First-principles data

## amorphous SiO2 surface bearing 4.1 OH per square nanometer, etch step (*O)3SiF + HBr(g) → (*O)2SiBrF + *OH (HBr breaking the Si-O back bond), 1.45 nm² slab cell, reaction at the Si with starting bonds of 1.56 Å to F and 1.61, 1.62 and 1.63 Å to O, of which the 1.63 Å one is cleaved
HSE06-D3(BJ)//r2SCAN+rVV10 with a CCSD(T) cluster correction results
remark: r2SCAN+rVV10 missed its lab check on barriers; one patch of a glass that a learned potential made; one site of one small amorphous model; the surface is metastable, as it has a lower form
activation energy from the adsorbed state: 1.49 eV
TS energy relative to isolated reactants: 0.92 eV
reverse barrier height: 1.70 eV

## wz-AlN with a cation-site Sc concentration of 8.33%, (0001)-oriented film at -2% epitaxial strain, biaxial, one Al44Sc4N48 special quasirandom structure, uniform switching through the hexagonal layered (h-BN-type) phase
PBEsol results
remark: the same calculation in r2SCAN+rVV10 missed its lab check; real films switch at far lower fields
intrinsic coercive field for forward switching, from the steepest slope of the energy path: 40.2 MV/cm
intrinsic coercive field from max. dE/dP along the path, backward switching: 40.3 MV/cm

## elementary step *RuO(Me-amd) → *Ru(Me-amd) + *O over Ru(0001), Me-amd: N,N'-dimethylacetamidinate
r2SCAN+rVV10//rev-vdW-DF2 results
remark: this method puts whole depositions too far uphill
energy of reaction with all species adsorbed separately: -0.24 eV

## beta-trisilicon tetranitride in P6_3/m, #176, Sr-on-Si substitution
r2SCAN with HSE06 band edges + a polaron self-interaction correction results
remark: the host's gap may be too narrow
(−1/−2) charge transition level above the VBM: 2.63 eV
(−1/−2) charge transition level below the CBM: 3.14 eV

## SiO2/Si0.75Ge0.25(001) strained to Si, Ge atom (bonded to 3 Si at 2.38 to 2.39 Å and 1 Ge at 2.42 Å; 3.7 Å from the defect's centre; 4.8 Å into the Si0.75Ge0.25 from the interface) at a Si vacancy (charge -1; spin moment 1 μB; 4.8 Å into the Si0.75Ge0.25 from the interface) in a stack
HSE06 results
remark: one small model of the interface; the alloy is an ordered stand-in
IAO partial charge on Ge in the ground state: -0.06 e

## indium monophosphide, O-on-P substitution, charge 0, spin 1/2, about Td symmetry, nucleus: In with 4 P at 2.56 to 2.58 Å, 6.38 Å from the atom with the most spin, mean of 12 alike
HSE06 results
atomic spin population (Voronoi partitioning): 0.008 electrons
s contribution to the site's PAW-sphere spin magnetisation: 0.003 electrons
Np↑ − Np↓ in the atom's PAW sphere: 0.004 electrons
integrated d spin density inside the atomic PAW sphere: 0.001 electrons

## Cu in Fm-3m, cleavage through a sheet of Pd on Cu sites in the (111) plane, 4.52 Pd per nm² or 1 per 4 primitive cells of the plane, neutral cell, cut between atomic planes 2.06 Å apart
RPBE on rescaled r2SCAN geometries results
remark: not checked against measurements
relaxed cleavage energy (sum over both faces): 2.17 J m-2

## molybdenum film strained to the in-plane lattice constant of bare TaC(100)
r2SCAN+rVV10 results
remark: this method missed its lab check on wetting
ΔE per atom for adding monolayer 1 from unstrained bulk metal (< 0 for wetting): 1.45 eV
differential formation energy per atom of monolayer 2 (reference: unstrained bulk metal): -0.47 eV
differential formation energy per atom of monolayer 3 (reference: unstrained bulk metal): 0.24 eV
γ(1 ML/substrate) − γ(bare substrate), with μ_metal = E_bulk: 2.35 J m-2
Eb per atom at 1 ML vs. free atoms (positive = bound): 4.54 eV